Computed values

When gaseous GaMe2(nPr) (name: dimethyl(propyl)gallium) is calculated with B2GP-PLYP-D3(BJ)//ωB97X-D3(BJ), the vertical ionization energy is 9.00 eV.